Calculated properties

Pt6Ag5(100) surface in C2/m, 14.7 Å film
functional: r2SCAN+SOC
mean density of states in a window of roughly ±0.2 eV centred on E_F: 0.735 states/eV per atom

YbZnPb in P6_3mc
functional: GAM
remark: doubtful
mean density of states in a window of roughly ±0.2 eV centred on E_F: 0.215 states/eV per atom